Computed values

DFT-PBEsol predicts that GaRhS (Pmn2₁, orthorhombic) (under uniaxial strain of +2% in the [010] direction, other dimensions fixed) has an energy relative to the unstrained cell of 4.746 meV/atom and a uniaxial stress, positive in tension of 4.742 GPa.